* added Ga atom in a-Ga₂O₃, q = +3, E_F = E_g/2 above the VBM, average of the lowest-energy sites of all cells: DD-PBE0 on r2SCAN geometries (remark: not checked against measurements; a learned potential made the glass) solution energy referenced to the isolated Ga atom -6.49 eV